Computed values

Crystal	Case	Method	Remark	Result
reaction Rh(hfac)(CO)2* → Rh(CF3C(O)CC(CF3)O)(CO)2* + H* on Rh(111)	hfac: hexafluoroacetylacetonate	harmonic transition-state theory on optB88-vdW//rev-vdW-DF2	the same calculation in rev-vdW-DF2 missed its lab check on barriers	log10 of the forward rate constant in s⁻¹ at 200 °C -0.9; log10 of the forward rate constant in s⁻¹ at 300 °C 1.6; log10 of the forward rate constant in s⁻¹ at 400 °C 3.4; 300 °C reverse rate constant per site at unit coverages, log10(k/s⁻¹) 3.6; log₁₀ of the surface reaction probability per collision from the gas phase at 300 °C 0.0
an O vacancy in amorphous In-Ga-Zn oxide (In:Ga:Zn = 2:1:3)	mean over O sites bonded to 3 In + 1 Ga	DFT (r2SCAN)	a learned potential made the glass; not checked against measurements	energy relative to the average O site, charge +2 -0.12 eV